DFT results

Calculations on an oxygen divacancy in cubic Y2O3 in Ia-3, No. 206 (charge +1, spin 1/2, about C2 symmetry, nucleus: O with 4 Y at 2.25 to 2.36 Å, 4.72 Å from the atom with the most spin, mean of 2 alike) with r²SCAN on HSE06 geometries (remark: in a test radical the isotropic part was over 25% off the all-electron value) yield a ¹⁷O Fermi contact term of -5.30 MHz and an axial component of the ¹⁷O hyperfine tensor, (A∥ − A_iso)/2 of -1.37 MHz. Calculations on P on Si's site next to P on Si's site in alpha-quartz SiO2 in P3221 (charge +1, spin 1/2, about C1 symmetry, nucleus: O with 1 P at 1.57 Å and 1 Si at 1.65 Å, 1.57 Å from the atom with the most spin) with HSE06 (remark: this charge is never the stable one) yield a ¹⁷O Fermi contact term of -29.9 MHz, an axial component of the ¹⁷O hyperfine tensor, (A∥ − A_iso)/2 of -7.33 MHz, a ¹⁷O quadrupole coupling constant of -7.66 MHz, a η of 0.27, a Voronoi spin population of the atom of 0.041 electrons and a s contribution to the site's PAW-sphere spin magnetisation of 0.003 electrons. With r²SCAN on HSE06 geometries, we obtain for a Cu-for-Hf substitution in ordered Hf0.5Zr0.5O2 in Pc, No. 7 (polar orthorhombic phase, Hf and Zr in alternate (001) planes, charge 0, spin 3/2, about C1 symmetry, nucleus: O with 1 Cu at 2.05 Å, 2 Zr at 2.13 to 2.33 Å and 1 Hf at 2.24 Å, 2.05 Å from the atom with the most spin) (remark: a lower, rearranged state exists; in a test radical the isotropic part was over 25% off the all-electron value) a ¹⁷O Fermi contact term of -17.7 MHz and an axial component of the ¹⁷O hyperfine tensor, (A∥ − A_iso)/2 of -8.46 MHz. Calculations on H at an interstitial site complexed with a N-for-O substitution in sapphire (Al2O3) (charge -1, spin 1/2, about C1 symmetry, nucleus: O with 4 Al at 1.83 to 2.00 Å and 1 H at 2.02 Å, 2.02 Å from the atom with the most spin) with r²SCAN on HSE06 geometries (remark: this charge is never the stable one; in a test radical the isotropic part was over 25% off the all-electron value) yield a ¹⁷O Fermi contact term of -43.7 MHz and an axial component of the ¹⁷O hyperfine tensor, (A∥ − A_iso)/2 of -10.4 MHz. With DD-PBE0 on HSE06 geometries, we obtain for an O-site vacancy in rutile (TiO2) (charge 0, spin 1, about C1 symmetry, nucleus: O with 3 Ti at 1.87 to 2.03 Å, 2.03 Å from the atom with the most spin, the lower in isotropic coupling's size of 2 such) a ¹⁷O Fermi contact term of 2.54 MHz, an axial component of the ¹⁷O hyperfine tensor, (A∥ − A_iso)/2 of -1.17 MHz and a Voronoi spin population of the atom of 0.012 electrons. Calculations on an O-site vacancy complexed with a F-for-O substitution in m-HfO2 (charge -2, spin 1/2, on the O site with 4 Hf at a mean 2.20 Å and the O site with 3 Hf at a mean 2.08 Å, about C1 symmetry, nucleus: O with 3 Hf at 2.02 to 2.11 Å, 3.63 Å from the atom with the most spin) with DD-PBE0 on HSE06 geometries yield a ¹⁷O Fermi contact term of -7.31 MHz, an axial component of the ¹⁷O hyperfine tensor, (A∥ − A_iso)/2 of -1.94 MHz, a ¹⁷O quadrupole coupling constant of 1.03 MHz and a Voronoi spin population of the atom of 0.043 electrons. With DD-PBE0 on HSE06 geometries, we obtain for N on O's site next to N on O's site in InGaZnO4 in P2/m (Ga and Zn ordered in rows, charge +3, spin 1/2, on the O site with 2 Ga and 2 Zn at a mean 1.99 Å and the O site with 1 Ga and 3 In at a mean 2.15 Å, about Cs symmetry, nucleus: O with 2 Ga at 1.83 to 1.89 Å and 2 Zn at 2.12 to 2.13 Å, 4.02 Å from the atom with the most spin) a ¹⁷O Fermi contact term of -4.42 MHz, an axial component of the ¹⁷O hyperfine tensor, (A∥ − A_iso)/2 of -2.90 MHz, a ¹⁷O quadrupole coupling constant of -2.78 MHz and a Voronoi spin population of the atom of 0.015 electrons. Calculations on N on O's site next to interstitial H in monoclinic ZrO2 in P21/c (charge +1, spin 1/2, on the O site with 3 Zr at a mean 2.09 Å, about C1 symmetry, nucleus: O with 3 Zr at 2.07 to 2.15 Å, 2.67 Å from the atom with the most spin) with HSE06 (remark: this charge is never the stable one) yield a ¹⁷O Fermi contact term of -3.26 MHz, an axial component of the ¹⁷O hyperfine tensor, (A∥ − A_iso)/2 of -3.18 MHz, a ¹⁷O quadrupole coupling constant of 0.93 MHz, a η of 0.34, a Voronoi spin population of the atom of 0.016 electrons and a s contribution to the site's PAW-sphere spin magnetisation of 0.001 electrons. Calculations on N on O's site in bixbyite In2O3 in Ia-3 (charge 0, spin 1/2, about C1 symmetry, nucleus: O with 4 In at 2.15 to 2.25 Å, 2.89 Å from the atom with the most spin) with r²SCAN on HSE06 geometries (remark: in a test radical the isotropic part was over 25% off the all-electron value) yield a ¹⁷O Fermi contact term of -6.86 MHz and an axial component of the ¹⁷O hyperfine tensor, (A∥ − A_iso)/2 of -6.74 MHz. With PBEsol on HSE06 geometries, we obtain for a Zn-for-Ga substitution in beta-Ga2O3 in C2/m, No. 12 (charge +1, spin 1, on the Ga site with 4 O at a mean 1.84 Å, about Cs symmetry, nucleus: O with 3 Ga at 1.87 to 2.03 Å, 2.37 Å from the atom with the most spin, mean of 2 alike) a ¹⁷O Fermi contact term of -18.7 MHz, an axial component of the ¹⁷O hyperfine tensor, (A∥ − A_iso)/2 of -20.8 MHz, a ¹⁷O quadrupole coupling constant of 1.03 MHz and a Voronoi spin population of the atom of 0.262 electrons. Calculations on a Cu-for-Zn substitution in wurtzite ZnO (charge +1, spin 1, about C1 symmetry, nucleus: O with 1 Cu at 1.89 Å and 3 Zn at 2.03 to 2.04 Å, 1.89 Å from the atom with the most spin, mean of 2 alike) with PBEsol on HSE06 geometries yield a ¹⁷O Fermi contact term of -15.8 MHz, an axial component of the ¹⁷O hyperfine tensor, (A∥ − A_iso)/2 of -13.1 MHz, a ¹⁷O quadrupole coupling constant of -3.10 MHz and a Voronoi spin population of the atom of 0.205 electrons. With r²SCAN on HSE06 geometries, we obtain for a P-for-O substitution in rock-salt MgO (charge +1, spin 1, about D3d symmetry, nucleus: O with 6 Mg at 2.08 to 2.10 Å, 5.95 Å from the atom with the most spin, mean of 6 alike) (remark: in a test radical the isotropic part was over 25% off the all-electron value) a ¹⁷O Fermi contact term of -0.59 MHz and an axial component of the ¹⁷O hyperfine tensor, (A∥ − A_iso)/2 of -0.38 MHz. With r²SCAN on HSE06 geometries, we obtain for a N-for-O substitution in rutile GeO2 in P42/mnm, No. 136 (charge +2, spin 1/2, about C1 symmetry, nucleus: O with 3 Ge at 1.84 to 1.90 Å, 2.47 Å from the atom with the most spin) (remark: this charge is never the stable one; in a test radical the isotropic part was over 25% off the all-electron value) a ¹⁷O Fermi contact term of -0.02 MHz and an axial component of the ¹⁷O hyperfine tensor, (A∥ − A_iso)/2 of -2.83 MHz.